Calculated properties

* β-Si₃N₄(0001) functionalized with 6.0 NH₂ and 6.0 NH per square nanometer, reaction N-InMe2* + N2H4 → N-InMe(NHNH2)* + CH4 (co-reactant's ligand exchange; following N-H* + InMe3 → N-InMe2* + CH4; the grafted In is bonded to one N and two NH2 of the surface), in-plane supercell area of 1.50 nm²: r2SCAN+rVV10 energy of the slab's highest occupied state with respect to vacuum after reaction and desorption of any gaseous byproduct -4.62 eV, slab ε_LUMO referenced to the vacuum level (after the step, any evolved gas removed) -1.08 eV, shift in the cell's dipole toward the vacuum after the step and purge of any gaseous product, referenced to the pre-step surface -0.16 e Å